Calculated properties

compound, space group, case, functional, result
GeSi2, Cm, -2% uniaxial strain parallel to [010], Tersoff (force field), mean atomic volume 20.6 Å3/atom
LiFeNbO4, Imma, -, revPBE, mean atomic volume 11.9 Å3/atom
CaAgAs, P63/mmc, +2% uniaxial strain parallel to [11-20], r²SCAN, cell length c 7.773 Å; crystallographic density Dx 5.465 g/cm³; average nearest-neighbour interatomic distance 2.782 Å; distance from arsenic to the closest atom in its first coordination shell 2.582 Å; longest As bond length in the first coordination shell 2.595 Å; average lateral strain -0.564 %
Cu3Ni, I4/mmm, +2% uniaxial strain parallel to [100], PBEsol, mean atomic volume 11.1 Å3/atom